DFT results

- L12 MnNi3, (111) surface plane, 4.0 Å thin film: DFT-PBEsol specific surface energy 2.38 J/m2
- CoRuTa2 [P4/mmm]: DFT-PBEsol (remark: not the ground state) unit cell dimension a 3.021 angstrom, unit-cell parameter c 6.453 angstrom, ρ_calc 14.71 g/cc, ⟨dNN⟩ 2.658 angstrom, shortest interatomic distance d_min 2.638 angstrom
- Al4As3Ga4Sb5 [P1], substitutional mercury on the gallium site (Hg_Ga) (site 1 of 4), on 1 of 8 sublattice sites: revPBE+D3 (remark: doubtful: it includes the strain energy of another functional's geometry) energy of substitution 0.80 eV
- CuAu-ordered InGaSb2 [P-4m2]: DFT-PBEsol unit cell dimension a 4.459 angstrom, unit-cell parameter c 6.346 angstrom, ρ_calc 5.634 g/cc, ⟨dNN⟩ 2.706 angstrom, average distance from Ga to its 4 nearest neighbors 2.675 angstrom